With harmonic transition-state theory on optB88-vdW//rev-vdW-DF2, we obtain for the reaction CHCHCHC* → CHCHC* + CH* on Ru(0001) precovered with 11.8 O per nm² (1.02 nm² cell) (remark: the same calculation in rev-vdW-DF2 missed its lab check on clean surfaces' barriers; the layer rearranges into a higher form than its reference, and a lower one may exist) a log10 of the backward rate constant in s⁻¹ (300 °C, per site at unit coverages) of 5.6.

With r2SCAN ΔSCF on r2SCAN+rVV10 geometries, we obtain for an O atom (bonded to N, and to Mo of the surface) of intact adsorbed N2O on pristine Mo(110) (θ = 0.89 nm⁻²) (remark: at best metastable, as a reacted form is lower) a core-level O 1s binding energy (from the Fermi level, calibrated to one measured line) of 530.65 eV.

With r²SCAN, we obtain for Ce-doped polar orthorhombic Hf0.25Zr0.75O2 (Pca2₁) with Ce on 6.25% of cation sites (stress-free, one Zr23Hf7Ce2O64 SQS, homogeneous ferroelectric reversal, oxygen shifting across the cation planes via the Pbcm phase) (remark: the same calculation in r2SCAN+rVV10 missed its lab check; real films switch at far lower fields) an intrinsic coercive field from the path's steepest slope (forward) of 14.9 MV/cm and an intrinsic coercive field from the path's steepest slope (backward) of 14.9 MV/cm.

With rev-vdW-DF2, we obtain for the elementary step SiCl2F* → SiCl2* + F* on the Si-terminated (011) surface of IrSi (axes b < a < c) (remark: not checked against measurements) a reaction energy (each species adsorbed separately) of -0.51 eV.

Calculations on the (22-1)/(001)[1-10] asymmetric tilt CSL boundary (Σ = 3) in B1-phase TiC with r²SCAN yield a radius of the largest interstitial hole, to the nearest nucleus of 1.97 Å.

With B2GP-PLYP-D3(BJ)//ωB97X-D3(BJ), we obtain for the loss of Br⁻ from SnH2Br on gas-phase electron attachment to leave neutral SnH2 (remark: not checked against measurements) a thermochemical threshold energy at 0 K of -0.93 eV.

With RPBE, we obtain for Pd at the coincidence interface of Cu(111) with bcc Ta(110) (one solute atom per 0.78 nm², matched at 14:10 surface cells, rotated by 10.2°, Ta strained by 3.1% and -2.7%) (remark: the same calculation in r2SCAN missed its lab check; an idealized interface, with no sites tried inside the Ta; the conductor would break within itself first) a Rice-Wang change in the work of separation per solute atom (negative if embrittling) (solute on the Ta fracture surface) of -0.50 eV.

With scalar-relativistic MP2, we obtain for a homonuclear pair of neutral technetium atoms in isolation (collision treated classically, repulsive wall only, lowest state found, as a function of relative translational energy) (remark: not checked against measurements; less sure, as one determinant describes the pair poorly; far from CCSD(T), as second order isn't enough) a momentum-transfer cross section (at 100 eV) of 4.34 Å², a momentum-transfer cross section (at 300 eV) of 2.97 Å², a momentum-transfer cross section (at 1000 eV) of 1.76 Å² and a momentum-transfer cross section (at 3000 eV) of 0.944 Å².

Calculations on tetragonal P42/nmc ZrO2 with Ti substituting 6.25% of the cations (fully relaxed, single Zr30Ti2O64 SQS) with r²SCAN (remark: not checked against measurements; the cell is held, and may deform if free) yield a mean optical permittivity of 5.13.

With r2SCAN+rVV10, we obtain for the reaction Mo(CO)6 → Mo(CO)5* + CO at a full inhibitor layer of benzenethiol (bound by PhSH + OH* → C6H5S* + H2O; 2.7 per nm²), less one molecule per cell, on amorphous Al2O3 with 7.2×10¹⁴ OH/cm² (surface cell area 1.11 nm²) (remark: not checked against measurements; one patch of a glass that a learned potential made; the slab has a lower form) a transition-state energy (relative to the separated reactants) of 0.81 eV, an activation barrier (from the adsorbed state) of 1.52 eV, a reaction energy (from the separated reactants to the adsorbed products) of 0.46 eV and a reaction energy (from the separated reactants to the separated products) of 0.54 eV.

With CCSD(T)//ωB97X-D3(BJ), we obtain for the gas-phase dissociative electron attachment e⁻ + InMe2(SH) → InMe(SH)⁻ + CH3 (remark: not checked against measurements) a thermochemical threshold energy at 0 K of 0.71 eV.

Calculations on CaPd2P2 [I4/mmm] with RPBE + Boltzmann transport (remark: the same calculation in r2SCAN missed its lab check) yield a phonon-limited resistivity at 295 K (along a) of 33.4 μΩ cm, a phonon-limited resistivity at 295 K (along c) of 12.6 μΩ cm and a phonon-limited resistivity at 295 K (averaged over directions) of 21.5 μΩ cm.

Calculations on a defect pair of a substitutional C impurity at the N site and a substitutional B impurity at the Si site (C(N)–B(Si)) in beta-trisilicon tetranitride [P63/m] (most stable configuration of each charge state) with r²SCAN (remark: the supercell may bias an open shell's anisotropy; not checked against measurements) yield a lowest principal value of the elastic dipole (positive if it expands the crystal) (charge -1, Fermi level at the valence band top) of -9.5 eV, a middle principal value of the elastic dipole (positive if it expands the crystal) (charge -1, Fermi level at the valence band top) of -2.9 eV and a highest principal value of the elastic dipole (positive if it expands the crystal) (charge -1, Fermi level at the valence band top) of -1.8 eV.

Calculations on a vacant Al site (Va(Al)) in Pd2Al3 [P-3m1] (crystallographic orbit of multiplicity 1, site-symmetry group -3m.) with RPBE + dilute-defect thermodynamics with r2SCAN vibrations (remark: the same calculation in r2SCAN missed its lab check on diffusion in compounds) yield a log10 of the equilibrium concentration per lattice site at 400 °C (stoichiometric crystal) of -12.6, a log10 of the equilibrium concentration per lattice site at 400 °C (0.2 at.% excess Al) of -12.9 and a log10 of the equilibrium concentration per lattice site at 400 °C (0.2 at.% excess Pd) of -12.1.

With transition-state theory on r2SCAN+rVV10, we obtain for the reaction OH* + aniline → NHPh* + H2O on native oxide of tungsten, modeled as amorphous WO3 with 4.1 OH per nm² (10 Pa gas pressure, 1.46 nm² cell) (remark: this method missed its lab check on sticking probabilities; an upper limit; from a constrained structure, not a true saddle; one patch of a glass that a learned potential made; with estimated vibrations) a log10 of the prefactor of the reaction from the adsorbed state in s⁻¹ (250 °C) of 12.9 and a log10 of the rate constant of the reaction from the adsorbed state in s⁻¹ (250 °C) of -4.1.

Calculations on the gas-phase reaction SnMe3(CH2tBu) → SnMe3 + CH2tBu with PBE0-D3(BJ) yield a bond dissociation enthalpy at 298 K of 270.4 kJ/mol and a reaction entropy at 298 K and 1 bar of 194 J/(mol K).

With r²SCAN, we obtain for a Ga atom (neighbours O at 1.82, 1.83, 1.86 and 1.92 Å; nearest metal Zn at 3.03 Å; 2.09 Å from the defect) at an O vacancy (charge +2; the missing O was bonded to 1 In, 2 Ga and 1 Zn; nearest metals Ga at 2.1 Å, Ga at 2.2 Å, In at 2.7 Å, Ga at 3.0 Å and Zn at 3.1 Å) in amorphous In-Ga-Zn oxide (In:Ga:Zn = 2:1:1) (remark: such values missed their lab check; a learned potential made the glass; includes a lasting rearrangement of the glass) a quadrupole coupling C_Q of ⁷¹Ga of 12.1 MHz and a field-gradient asymmetry η of 0.56.

Calculations on the reaction OH* + aniline → NHPh* + H2O on wurtzite CoO(0001) with 5.7 bridging OH per nm² (a model of cobalt's native oxide) (1.40 nm² cell, gas at 10 Pa) with transition-state theory on r2SCAN+rVV10 (remark: this method missed its lab check on sticking probabilities; includes a rearrangement of the surface) yield a Arrhenius activation energy of the reaction from the adsorbed state (250 °C) of 0.60 eV, a log10 of the prefactor of the reaction from the adsorbed state in s⁻¹ (250 °C) of 12.7 and a log10 of the rate constant of the reaction from the adsorbed state in s⁻¹ (250 °C) of 7.0.

With ωB97M-V//ωB97X-D3(BJ), we obtain for the gas-phase abstraction Ru(cymene)(chd) + OH → Ru(cyclo[C(CH(CH3)2)CHCHC(CH2)CHCH])(chd) + H2O (chd: 1,3-cyclohexadiene, cymene: p-cymene) (remark: this method missed its lab check on transition metals' reaction enthalpies) a reaction enthalpy at 298 K of -104.8 kJ/mol, a Gibbs energy of reaction at 100 °C and 1 bar of -107.5 kJ/mol, a Gibbs energy of reaction at 200 °C and 1 bar of -108.3 kJ/mol, a Gibbs energy of reaction at 300 °C and 1 bar of -109.1 kJ/mol and a Gibbs energy of reaction at 400 °C and 1 bar of -109.9 kJ/mol.

Calculations on an In atom (neighbours O at 2.08, 2.11 and 2.15 Å; nearest metal Zn at 2.70 Å; 2.45 Å from the defect) with the most spin in its sphere at an O vacancy holding one H (charge 0; as H on metal; the missing O was bonded to 1 In, 1 Ga and 2 Zn; nearest metals Ga at 1.8 Å, Zn at 2.3 Å, In at 2.5 Å, Zn at 2.5 Å and Ga at 3.4 Å) in amorphous In-Ga-Zn oxide (In:Ga:Zn = 1:1:2) with r²SCAN (remark: not checked against measurements; a learned potential made the glass; this method's Ga and In couplings were 30 to 70% too small in two measured radicals; the isotropic part lacks core polarization; this form is never the stable one in HSE06) yield an isotropic ¹¹⁵In hyperfine coupling of 5385 MHz, a principal ¹¹⁵In hyperfine value (smallest in size) of 5291 MHz, a principal ¹¹⁵In hyperfine value (middle in size) of 5295 MHz and a principal ¹¹⁵In hyperfine value (largest in size) of 5568 MHz.

With RPBE on rescaled r2SCAN geometries, we obtain for S at a vacancy trap on the Sc sublattice of scandium trialuminide [Pm-3m] (S adjacent to 4 Al and 1 Sc) (remark: not checked against measurements) a binding energy of interstitial S to the vacancy (positive if they attract, without zero-point energy) of 1.71 eV and a binding energy of interstitial S to the vacancy (positive if they attract, with zero-point energy from r2SCAN) of 1.71 eV.

With a collision-limit estimate on PBE0-D3(BJ), we obtain for the gas-phase reaction IrCp(vtms)(CO) → IrCp(CO) + SiMe3(vinyl) (vtms: vinyltrimethylsilane) (remark: not checked against measurements; a ground state's spin is unsure) a log10 of an upper bound on the high-pressure rate constant in s⁻¹ (200 °C) of -7.8, a log10 of an upper bound on the high-pressure rate constant in s⁻¹ (300 °C) of -2.8 and a log10 of an upper bound on the high-pressure rate constant in s⁻¹ (400 °C) of 0.8.

Calculations on an In atom (bonded to 4 O at 2.02 to 2.10 Å) in melt-quenched amorphous InGaZnO4 (quench rate 270 K/ps) (melt-quench model no. 6, without defects) with HSE06 on r2SCAN geometries (remark: such values missed their lab check, which had only other elements; a learned potential made the glass) yield a quadrupole coupling C_Q of ¹¹⁵In of 228 MHz.

Calculations on hcp Re (10-12)[1-210] symmetric tilt grain boundary with r²SCAN yield a radius of the largest interstitial hole, to the nearest nucleus of 1.94 Å.

Calculations on C2H4(ads) on Rh(111) (supercell area of 1.01 nm²) with r2SCAN+rVV10//rev-vdW-DF2 (remark: the slab's lower magnetic state isn't used) yield a mean adsorption energy per adsorbate (negative if bound) (1.0 per nm²) of -1.50 eV, a mean adsorption energy per adsorbate (negative if bound) (2.0 per nm²) of -1.47 eV, a mean adsorption energy per adsorbate (negative if bound) (3.0 per nm²) of -1.44 eV, a mean adsorption energy per adsorbate (negative if bound) (4.0 per nm²) of -1.41 eV, a mean adsorption energy per adsorbate (negative if bound) (5.0 per nm²) of -1.36 eV and a mean adsorption energy per adsorbate (negative if bound) (6.0 per nm²) of -1.22 eV.

With ωB97X-D3(BJ), we obtain for gaseous TiCl4⁻ (doublet, anion of: titanium tetrachloride) a Ti-Cl distance (center to ligand) of 2.280 Å, a smallest Cl-Ti-Cl angle of 105 degrees and a largest Cl-Ti-Cl angle of 112 degrees.

Calculations on the gas-phase dissociative ionization e⁻ + P(OEt)2 → P(OEt) + OEt⁺ (rearranged) + 2 e⁻ with ωB97M-V//ωB97X-D3(BJ) (remark: not checked against measurements) yield a thermochemical threshold energy at 0 K of 9.87 eV.

Calculations on interstitial Mo in amorphous HfSiO4 (total charge +4, E_F halfway between the band edges, sample mean over cells with the metal at each cell's lowest-energy site) with PBEsol on r2SCAN geometries (remark: not checked against measurements; a learned potential made the glass) yield a solution energy (against bulk Mo) of 3.95 eV and a solution energy (against a free Mo atom) of -3.16 eV.

With HSE06 (relaxed in HSE06), we obtain for F on O's site in amorphous In-Ga-Zn oxide (In:Ga:Zn = 2:1:3) (at an O site originally bonded to In at 2.15 Å, In at 2.18 Å, In at 2.22 Å, In at 2.28 Å) (remark: a learned potential made the glass; not checked against measurements; one site in one model; includes a lasting rearrangement of the glass) a transition level below conduction band (+1/-1) of -1.18 eV.

With r2SCAN+rVV10, we obtain for Te-doped polar orthorhombic Hf0.5Zr0.5O2 (Pca2₁) with Te on 12.5% of cation sites (σ = 0, Hf14Zr14Te4O64 SQS (one configuration), homogeneous P reversal through P4_2/nmc) (remark: the tetragonal structure is distorted) a mean travel of the anions relative to the cations of 0.532 Å and an effective charge of an anion over its travel of -1.76 e.

With HSE06 ΔSCF on r2SCAN+rVV10 geometries, we obtain for a C atom (in C4F6; bonded to 2 C and F) of reacted hexafluorobutadiene (turned into C5H3F6 (with CH3 from the slab, on Si)) on α-cristobalite SiO2(101) surface with 2.4 OSi(CH3)3 and 2.4 OH groups per nm² (θ = 0.61 nm⁻²) (remark: its lab check passed, but had no case like this; one of several forms of this termination; other products may be lower) a core-level C 1s binding energy (from the vacuum level of the adsorbate-free surface, calibrated to one measured line) of 292.49 eV.

Calculations on Ge (Fd-3m) substitutionally doped with 1.4×10²¹ cm⁻³ Sb (3.12 at.%) (periodically repeated neutral dopants, lattice constants fixed at the undoped r2SCAN values, no SOC, L-point conduction band edge) with LAK on r2SCAN geometries (remark: the same calculation in HSE06 missed its lab check) yield a computed change in the band gap (undoped host with as many electrons in jellium) of -0.013 eV.